compound  system  theory  remark  quadrupole coupling C_Q of ⁶⁷Zn [MHz]
amorphous oxide of In and Zn in the atomic ratio 1:3  Zn atom (bonded to 4 O; 3.76 Å from the defect) at an O vacancy holding one H (charge +1; as H on metal; the missing O was bonded to 3 In and 1 Zn; nearest metals Zn at 2.0 Å, In at 2.1 Å, In at 2.2 Å, In at 2.7 Å and Zn at 2.8 Å)  LAK on r²SCAN geometries  such values missed their lab check; a learned potential made the glass  9.8